crystal  symmetry  system  theory  remark  result
zirconium zinc phosphide (Zr₃ZnP)  Cmcm, no. 63  with the lattice vectors of Zr₃SiP  HSEsol  -  electronic density of states near the Fermi level (within about 0.2 eV) 0.639 states/eV per atom
intermetallic CoPd₄Ni₂Cu  P4mm, no. 99  (001) biaxial strain, ε = +1%  HSE  doubtful: it relaxed to a cell whose proportions differ from the given one's by over 8%  electronic density of states near the Fermi level (within about 0.2 eV) 0.438 states/eV per atom; degree of spin polarisation around EF -57.77 %; highest spin magnetic moment among all atomic sites 2.306 Bohr magnetons; energy difference ΔE with respect to the unstrained lattice 2.113 meV/atom; average of the two in-plane principal stresses (tension taken as positive) 0.672 GPa
Ag7Cu  I4/mmm  -  rev-vdW-DF2  doubtful  electronic density of states near the Fermi level (within about 0.2 eV) 0.241 states/eV per atom
zirconium molybdenum carbide (Zr₃MoC₄)  I4/mmm, no. 139  with the lattice vectors of Ti₃MoC₄  TASK  -  electronic density of states near the Fermi level (within about 0.2 eV) 0.275 states/eV per atom